First-principles data

We ran HSE06-D3(BJ)//r2SCAN+rVV10 on the etch step (*O)2SiF2 + HCl(g) + H2O(g) → (*O)SiClF2 + *OH + H2O(g) (HCl breaking the Si-O back bond, with H2O as the proton's relay) on (0001) face of alpha-quartz SiO2 bearing 9.7 geminal silanols per square nanometer (1.44 nm² cell) (remark: r2SCAN+rVV10 missed its lab check on barriers; a higher saddle may lie on the way; the saddle covers only a later part of the step) and found that its TS energy relative to isolated reactants is 0.61 eV.

When an isolated system of one neutral iron atom and one neutral ruthenium atom (lowest electronic state found, relative to the separate atoms) is calculated with scalar-relativistic r2SCAN (remark: not checked against measurements), the energy relative to the separated atoms at R = 0.25 Å is 11574.1 eV, the energy relative to the separated atoms at R = 0.3 Å is 7445.4 eV, the energy relative to the separated atoms at R = 0.35 Å is 4991.1 eV, the energy relative to the separated atoms at R = 0.4 Å is 3473.3 eV, the energy relative to the separated atoms at R = 0.45 Å is 2478.0 eV and the energy relative to the separated atoms at R = 0.5 Å is 1815.4 eV.

When one Mo atom adsorbed on 6% biaxially tensile-strained free-standing pristine monolayer h-BN (at the transition state for passing through) is calculated with r2SCAN+rVV10, the energy penalty for distorting the sheet is 9.71 eV.

When the gas-phase dissociative electron attachment e⁻ + GeH2Br → GeHBr + H⁻ is calculated with PBE0-D3(BJ)//ωB97X-D3(BJ) (remark: not checked against measurements), the 0 K thermochemical limit for the reaction is 1.33 eV.

When gaseous ZrOF2 (name: difluorooxozirconium) is calculated with binary-encounter-Bethe (BEB) theory on Hartree-Fock orbitals with an ωB97M-V threshold (remark: not checked against measurements; Hartree-Fock's electronic state may differ from DFT's), the electron-impact TICS at 12 eV is 0.0907 Å², the electron-impact TICS at 15 eV is 0.605 Å², the electron-impact TICS at 20 eV is 1.77 Å², the electron-impact TICS at 30 eV is 3.90 Å², the electron-impact TICS at 50 eV is 6.03 Å² and the electron-impact TICS at 70 eV is 6.93 Å².

We ran transition-state theory with Eckart tunneling on r2SCAN-D4//ωB97X-D3(BJ) on the gas-phase abstraction Si(CH3)3(N(CH3)2) + CH3 → Si(CH3)3(N(CH2)(CH3)) + CH4 and found that its common logarithm of the high-pressure limiting rate coefficient in cm³ molecule⁻¹ s⁻¹ at 100 °C is -14.8, its common logarithm of the high-pressure limiting rate coefficient in cm³ molecule⁻¹ s⁻¹ at 200 °C is -14.4, its common logarithm of the high-pressure limiting rate coefficient in cm³ molecule⁻¹ s⁻¹ at 300 °C is -14.1 and its common logarithm of the high-pressure limiting rate coefficient in cm³ molecule⁻¹ s⁻¹ at 400 °C is -13.9.

When gaseous Co(CO)(NO)(CNMe) (name: carbonyl(methyl isocyanide)(nitrosyl)cobalt) is calculated with PBE0-D3(BJ)//ωB97X-D3(BJ) (remark: not checked against measurements), the AIE is 6.61 eV and the vertical electron affinity EA_v is 0.37 eV.

When the (2 2 -1) surface of WSi2 (C11b structure, unreconstructed, vicinal to (110), third lowest-energy edge termination in PBEsol at midway chemical potentials, whose least coordinated atom is W with 5 neighbours, with 1 fewer Si atom per period than the crystal and its terraces would have) is calculated with RPBE on rescaled PBEsol geometries (remark: not checked against measurements), the surface energy per unit area (chemical potentials midway between the pure elements' limits) is 2.44 J/m².

When an O atom (neighbours Zn at 2.01 Å (which has 4 O), Zn at 2.03 Å (4 O), In at 2.14 Å (5 O), In at 2.31 Å (4 O); 2.43 Å from the defect) at an O vacancy (charge 0; the missing O was bonded to 3 In and 1 Ga; nearest metals Ga at 1.6 Å, In at 1.9 Å, In at 2.4 Å, In at 2.4 Å and Ga at 3.5 Å) in amorphous phase of In-Ga-Zn-O with 2:1:2 cation stoichiometry is calculated with r2SCAN with a full core hole (remark: such values missed their lab check; a learned potential made the glass), the O K-edge NEXAFS onset shift referenced to the same atom without the defect is -0.03 eV and the O K-edge XANES centroid shift (same atom, with defect minus without) is -0.21 eV.

We ran r2SCAN on an O atom (bonded to 2 In and 2 Zn; 3.56 Å from the defect) at an O vacancy (charge +2; the missing O was bonded to 1 In, 1 Ga and 1 Zn; nearest metals In at 2.2 Å, Zn at 2.2 Å, Ga at 2.8 Å, Zn at 3.1 Å and In at 3.5 Å) in underdense amorphous InGaZnO4 of density 5.24 g/cm³ (remark: such values missed their lab check; a learned potential made the glass; includes a lasting rearrangement of the glass) and found that its ¹⁷O quadrupolar coupling constant C_Q is -3.21 MHz and its EFG asymmetry parameter η is 0.72.

We ran PBE0-D3(BJ) on the gas-phase reaction SiH3(Me-amd) → SiH2(Me-amd) + H (Me-amd: N,N'-dimethylacetamidinato) and found that its d(Si-H) to the leaving ligand in the reactant is 1.496 angstrom, its Wiberg-Mayer bond order to the leaving group (total) is 0.90, its relaxed bond force constant k_relaxed for the bond that dissociates is 262 N/m, its q_Bader(LG), reactant (LG = leaving group) is -0.70 e and its De (frozen fragment geometries) is 393 kJ/mol.

We ran ωB97M(2)//PBE0-D3(BJ) on the gas-phase reaction InH2(NH2) → InH2 + NH2 (remark: not checked against measurements) and found that its BDE at 298 K is 331.4 kJ/mol.